amorphous Ga-Zn-O with Ga:Zn = 1:2, O atom (bonded to 1 Ga and 2 Zn; 2.47 Å from the defect) at an O vacancy holding one H (charge -1; as H on metal; the missing O was bonded to 1 Ga and 3 Zn; nearest metals Zn at 1.7 Å, Ga at 1.9 Å, Zn at 1.9 Å, Zn at 2.0 Å and Zn at 3.5 Å); HSE06 on r2SCAN geometries (remark: such values missed their lab check; a learned potential made the glass; it may ionize in a larger cell; metals trap two of the electrons, and in HSE06 such forms are almost never as stable as charge +1); ¹⁷O QCC (C_Q): 4.73 MHz
the reaction HfCpN* → Hf(Cp)* + N* on Hf/N-terminated HfN(100); optB88-vdW//rev-vdW-DF2 (remark: this method puts whole depositions too far uphill); energy of reaction with all species adsorbed separately: 2.46 eV